| compound | symmetry | case | method | remark | result |
|---|---|---|---|---|---|
| InGaZnO4 in a low-density amorphous state at 4.75 g/cm³ | - | Zn atom (neighbours O at 1.89, 1.92, 2.00 and 2.05 Å; nearest metal Ga at 2.99 Å), defect-free, quenched sample 5 | DFT (r2SCAN) | not checked against measurements; a learned potential made the glass | Zn 1s binding energy shift without final-state effects, relative to the Zn average in the defect-free film -0.28 eV |
| gas-phase dissociation TiMeF3 → TiF3 + CH3 | - | - | PBE0-D3(BJ)//ωB97X-D3(BJ) | not checked against measurements | energy required to break the bond at T = 0 K 2.40 eV |
| reaction MoCp2Cl* + Al(CH3)3Cl* → Mo(CH3)Cp2Cl* + Al(CH3)2Cl* on Mo(110) | - | - | harmonic transition-state theory on optB88-vdW//rev-vdW-DF2 | the same calculation in rev-vdW-DF2 missed its lab check on barriers; a pose with a barely broken bond is lower; close to its periodic image, so may depend on the cell's size; the barrier may be far too high, as the path may not begin at the reactant's lowest pose; only an estimate, as no saddle converged | log₁₀(k_1/s⁻¹), forward step, per site with θ = 1 for each adsorbed reactant, T = 200 °C -11.0; log₁₀(k_1/s⁻¹), forward step, per site with θ = 1 for each adsorbed reactant, T = 300 °C -7.1; log₁₀(k_1/s⁻¹), forward step, per site with θ = 1 for each adsorbed reactant, T = 400 °C -4.4 |
| N on O's site in amorphous In-Ga oxide (In:Ga = 2:1) | - | charge +1, as N bonded to an O, with O bonded to In at 2.16 Å, In at 2.27 Å, In at 2.60 Å, and N bonded to In at 2.13 Å, In at 2.14 Å, In at 2.20 Å | DFT (r2SCAN) | a learned potential made the glass | interatomic distance of the O–N bond 1.497 Å; highest harmonic wavenumber of the defect with the host atoms frozen 836 cm^-1; q_Bader of that O -0.89 e; q_Bader of that N -0.87 e |
| IrCuB | Fdd2 | r2SCAN structure, axes c < a < b | r2SCAN + Boltzmann transport with a constant mean free path | not checked against measurements | transverse Lorentz-force magnetoresistance Δρ/ρ (mean over three axes, B × MFP = 100 T nm) 2.7 %; transverse Lorentz-force magnetoresistance Δρ/ρ (mean over three axes, B × MFP = 1000 T nm) 70 %; three-axis-averaged longitudinal orbital magnetoresistance at Bλ = 100 T·nm 1.2 %; three-axis-averaged longitudinal orbital magnetoresistance at Bλ = 1000 T·nm 22 % |
| wurtzite GaN with Mg on 25% of the cation sites and Mo on 8.33% of the cation sites | - | stress-free, one quasi-random Ga32Mg12Mo4N48 cell | DFT (PBEsol) | not checked against measurements | a-axis length 3.255 Å; c-axis length 5.221 Å |
| alpha-quartz SiO2 | - | O_i-As_Si associate, charge 0, spin 1/2, about C1 symmetry, nucleus: Si with 4 O at 1.61 to 1.62 Å, 2.98 Å from the atom with the most spin | hybrid DFT (HSE06) | the isotropic part lacks core polarization | weakest principal silicon-29 hyperfine coupling 5.34 MHz; median-magnitude eigenvalue of A(²⁹Si) 6.60 MHz; largest-magnitude principal value of the ²⁹Si hyperfine tensor 7.14 MHz |
| initially bare ZrO2(-111) (monoclinic phase) + 3.0 HCl/nm² adsorbed | - | 1.33 nm² cell | r2SCAN+rVV10 | - | valence band maximum of the slab relative to vacuum -7.39 eV; E_CBM − E_vac of the slab -3.31 eV |
| w-GaN:Gd with Gd at 4.17% of cation sites | - | stress-free, one quasi-random Ga46Gd2N48 cell, uniform polarization reversal through the layered hexagonal structure | DFT (r2SCAN) | - | switched charge density along c divided by two (P_s) 130.6 μC/cm² |
| zinc blende AlAs | - | Vac_As-Vac_Al associate, in its lowest form at each charge | DD-r2SCAN | not checked against measurements | relaxation volume in charge state -2 with the Fermi level at the valence band maximum -25.1 Å3; relaxation volume at charge -2, Fermi level at the bottom of the conduction band -19.3 Å3; sensitivity of the defect formation energy to biaxial tensile strain in the (001) plane, charge state -2, electron chemical potential at the VBM 128 meV/%; dE_f/dε for uniaxial stress ∥ [110] (ε > 0 in tension, q = -2, E_F = E_VBM, min. over orientations) 46 meV/%; max ∂E_form/∂ε for [110] uniaxial stress, tension positive, maximum taken over orientations, charge state q = -2, ε_F = VBM 81 meV/% |
| gaseous MnBr(CO)4 | - | name: bromotetracarbonylmanganese | r2SCAN-D4//ωB97X-D3(BJ) | not checked against measurements | adiabatic ionisation energy 9.16 eV; EA_v 2.26 eV; AEA 2.67 eV; vertical electron detachment energy of the anion 2.82 eV |
| stack of monoclinic HfO2(001) between Ti3AlC(001) electrodes | - | interface 1 | DFT (r2SCAN) | one small model of the interface | N(Al–Hf)/A across the electrode/oxide interface 3.0 per nm²; mean electrode-to-oxide Al-Hf bond length 3.10 Å; N(Al–O)/A across the electrode/oxide interface 2.3 per nm²; mean electrode-to-oxide Al-O bond length 1.91 Å; N(Ti–O)/A across the electrode/oxide interface 6.8 per nm²; mean electrode-to-oxide Ti-O bond length 2.12 Å |
| interstitial H near the interface of amorphous Al2O3 on amorphous SiO2 | - | 0.3 Å into the amorphous SiO2 from interface 2, bonded to 1 O at charge +1, bonded to 1 Al at charge -1, Fermi level at the VBM of amorphous Al2O3, against H2 molecules | hybrid DFT (HSE06) | one site in one model; its depth differs with its charge; not checked against measurements | E_form(q = +1) -2.91 eV; E_form(q = -1) 4.80 eV |
| amorphous-phase TaC | - | without spin | PBEsol on rescaled r2SCAN cells | not checked against measurements; a learned potential made the glass | mass per unit volume 13.37 g/cm³ |
| polar o-HfO2 co-doped with cation-site Nb (3.12%) and anion-site N (1.56%) | - | stress-free, one quasi-random Hf31NbO63N cell, lowest unconstrained path found for polarization reversal in 32 formula units | r2SCAN+rVV10 | - | cell volume per cation at the saddle point 32.79 Å3; computed E_gap (at the transition state) 3.64 eV |
| electron-induced dipolar dissociation of gaseous IrO2F into F⁻ and IrO2⁺ | - | - | CCSD(T)//ωB97X-D3(BJ) | not checked against measurements; some of this molecule's thresholds have a large triples correction | reaction threshold energy from thermochemistry at 0 K 11.07 eV |
| C2* decomposition to 2 C* over ruthenium (0001) | - | - | r2SCAN+rVV10//rev-vdW-DF2 | the same calculation in rev-vdW-DF2 missed its lab check | E_a from the adsorbed reactant 1.17 eV |
| clean (101)-oriented anatase-type TiO2 surface | - | surface Ti atom (bonded to 5 O, and to Cl of the adsorbate; 0.5 Å below the adsorbate-free surface's top heavy atom; one of 3 alike) beside the adsorbed product of the step HfCl3* → HfCl2* + Cl* (earlier: HfCl4 dissociates at its bond to Cl), coverage 0.86 per nm² | HSE06 ΔSCF on r2SCAN+rVV10 geometries | its lab check passed, but had no case like this; the product may have lower forms; less sure for a transition metal in a compound | Ti 2p3/2 CLS relative to the substrate component -0.36 eV |
| monoclinic HfO2 | P21/c | interstitial H next to interstitial H, charge +1, spin 1/2, about C1 symmetry, nucleus: Hf with 7 O at 2.06 to 2.25 Å, 3.2 Å from the atom with the most spin | hybrid DFT (HSE06) | hardly checked against measurements for such a metal; this charge is never the stable one; the orbital term is left out, and may be large; the isotropic part lacks core polarization | ¹⁷⁷Hf isotropic hyperfine parameter a_iso -19.2 MHz; b(¹⁷⁷Hf) in A∥ = a + 2b 5.49 MHz |
| gas-phase dissociation EtCpH → C5H5 (SMILES [C]1=CC=CC1) + C2H5 | - | parent molecule: 1-ethylcyclopentadiene | CCSD(T)//ωB97X-D3(BJ) | not checked against measurements | energy required to break the bond at T = 0 K 4.53 eV |
| Rb4Au7Sn2 | R-3m, #166 | r2SCAN structure | HSE06 + Boltzmann transport with a constant relaxation time | the same calculation in r2SCAN missed its lab check on Hall coefficients for a constant mean free path | 295 K ordinary Hall coeff. (low field, B along a, − for electrons, + for holes) -4.95 ×10⁻¹⁰ m³/C; ordinary Hall coefficient R_0 in the low-field limit (T = 295 K, H ∥ c, negative for electrons) -28.8 ×10⁻¹⁰ m³/C; 295 K ordinary Hall coeff. (low field, avg. over directions, − for electrons, + for holes) -12.9 ×10⁻¹⁰ m³/C |
| hexagonal La2O3 | P-3m1, #164 | Zn_i | hybrid DFT (HSE06) | a lower state may be missing; r2SCAN misplaces the host's 4f levels; the host's gap may be too narrow; this method missed its lab check | transition level ε(0/2+) measured from the VBM 3.66 eV; transition level ε(0/2+) measured down from the CBM 1.61 eV; transition level ε(3−/0) measured from the VBM 4.63 eV; transition level ε(3−/0) measured down from the CBM 0.64 eV |
| the aqueous cleavage of the Nb-O bond of NbO(OH)2-ONbO(OH)2 (a cluster model of Nb2O5) by F⁻ | - | 3 further explicit waters, etchant at 1 mol/L, a path on which the metal first binds the new group | LC-ωPBE-D3(BJ)/SMD//B3LYP-D4 | this method missed its lab check; includes the metal's uptake of water; the metal may hold too few waters; forms with a further bridge, which can be much lower, were left out | Gibbs free energy of association of the separated reactants into the reactant complex at 25 °C 1.4 kJ mol⁻¹; activation free energy from the separated reactants to the first transition state (Nb–F bond formation) at 25 °C 19.8 kJ mol⁻¹; free energy at 25 °C of the intermediate with the bond unbroken and a new non-aqua ligand on the metal centre, relative to the isolated reactants -30.0 kJ mol⁻¹; Gibbs free energy of TS2 (Nb–O bond cleavage) relative to the separated reactants at 25 °C 20.9 kJ mol⁻¹; Gibbs free energy change from the separated reactants to the product complex at 25 °C -2.9 kJ mol⁻¹ |
| niobium-doped β-Ga2O3 (C2/m) at a doping level of 9.5×10²⁰ cm⁻³ (2.5% of the gallium sites) | - | periodic array of neutral dopants, site beside 6 O, at the undoped r2SCAN lattice, site symmetry m, no spin-orbit coupling | LAK on r2SCAN geometries | not checked against measurements; dopant states pin the Fermi level, so the carrier count is an estimate | electron Fermi energy referenced to the conduction band edge 0.660 eV |